rhombohedral Ca3Ir7B2 (R-3m, #166)
functional: r²SCAN
mean Bader charge (Ca): 1.39 e
mean Bader charge (Ir): -0.64 e
mean Bader charge (B): 0.15 e

tetragonal Zn3P2S8 (P-4n2, #118)
functional: r²SCAN
mean Bader charge (Zn): 0.97 e
mean Bader charge (P): 1.57 e
mean Bader charge (S): -0.76 e

SrAl2Te4 (Cccm)
functional: r2SCAN+rVV10
mean Bader charge (Sr): 1.53 e
mean Bader charge (Al): 2.00 e
mean Bader charge (Te): -1.38 e

tetragonal BaAu2GaGe (P4/nmm, #129)
functional: r²SCAN
mean Bader charge (Ba): 1.31 e
mean Bader charge (Au): -0.87 e
mean Bader charge (Ga): 0.35 e
mean Bader charge (Ge): 0.07 e